DFT results

According to optB88-vdW//r2SCAN+rVV10, the reaction O-H* + Hf(NMe2)4 → O-Hf(NMe2)3* + HNMe2 (Hf(NMe2)4 = tetrakis(dimethylamido)hafnium) at a full inhibitor layer of butyl(dimethylamino)dimethylsilane (bound by SiMe2(nBu)(NMe2) + H* → SiC6H15* + C2H7N; 2.5 per nm²) on amorphous HfO2 with 6.7 OH per nm² (1.19 nm² cell) (remark: not checked against measurements; a surface atom is drawn up, over an unknown barrier; one patch of a glass that a learned potential made) has an E(adsorbed products) − E(separated reactants) of 0.97 eV.